DFT results

formula & symmetry & system & method & remark & energy of formation [eV/atom] \\
\hline
CdGeNSb & P3m1, trigonal & - & DFT-LDA & doubtful: it includes the strain energy of another functional's geometry & 0.24 \\
AlGa3As2Sb2 & P1 & P1 order with 46% unlike pairs & PET-OMat-S (machine-learned potential) & - & -0.22 \\
SrAlSiH & P3m1 & - & WC & doubtful: it includes the strain energy of another functional's geometry & -0.48 \\
scandium(II) chloride (ScCl2) & Fm-3m, cubic & - & DFT (PBEsol) & - & -1.68 \\
HfTiTa2N4 & P2/m & - & SCAN & doubtful: it includes the strain energy of another functional's geometry & -1.47 \\
NaYZr2O6 & Amm2 & started as Amm2 & revPBE & doubtful: it includes the strain energy of another functional's geometry & -2.97 \\
HfSnSSe3 & P3m1, trigonal & - & r²SCAN+rVV10 & doubtful: it includes the strain energy of another functional's geometry & -1.08 \\
PrCrS3 & Pm-3m & - & DFT (PBEsol) & - & -1.14 \\
Li12Mg16Eu & I-43m & - & PBE+U & - & -0.01 \\
Zr2CO & Imma & - & DFT (PBE) & - & -1.79 \\
In3Sb2As & I-4m2, tetragonal & - & PET-OMAD-S (machine-learned potential) & - & -0.10 \\
Sn2PbBaO6 & Pm, monoclinic & - & DFT (PBE) & doubtful: it includes the strain energy of another functional's geometry & -1.82 \\
ordered PbZr0.5Ti0.5O3 & Pmm2, orthorhombic & - & DFT-LDA & doubtful: it includes the strain energy of another functional's geometry & -2.62 \\
ordered GeS0.5Se0.5 & Pmmn, orthorhombic & - & DFT (PBEsol) & - & -0.27 \\
Cd6S5Te & P3m1, trigonal & - & DFT (PBEsol) & - & -0.55 \\
WZr4HfN6 & Pm, monoclinic & - & r2SCAN meta-GGA & doubtful: it includes the strain energy of another functional's geometry & -1.64 \\
ordered Zn0.25Cd0.75S & Pm, monoclinic & P1-ordered, unlike-pair fraction 42% & PBEsol+D3(BJ) & doubtful: it includes the strain energy of another functional's geometry & -0.70 \\
MgZn5Se3Te3 & P3m1 & - & PET-OMAD-S+D3(BJ) (machine-learned potential) & - & -0.48 \\
HfWO4 & I-4m2 & - & DFT (PBE) & - & -2.50 \\
ZrHf2Lu & Pmm2, orthorhombic & - & SevenNet-0 (machine-learned potential) & - & 0.06 \\
SnHf3O8 & I-42m, tetragonal & - & r2SCAN meta-GGA & doubtful: it includes the strain energy of another functional's geometry & -3.36 \\
Cr2C & P-31m & - & MACE-MPA-0 (machine-learned potential) & - & -0.12 \\
SiWO5 & Pm, monoclinic & - & DFT (PBE) & doubtful: it includes the strain energy of another functional's geometry & -2.17 \\
Nb2Zr4C3N3 & P-3m1, trigonal & P-3m1-ordered, unlike-pair fraction 17% & WC & doubtful: it includes the strain energy of another functional's geometry & -1.43 \\